First-principles data

Within rev-vdW-DF2//r2SCAN+rVV10, the reaction H* → H(g) (desorption of a radical) at a surface In atom on otherwise clean InAs(110) (a neighbouring As bears nothing, 1.57 nm² cell) (remark: not checked against measurements) is found to have a ΔE_des of 1.44 eV.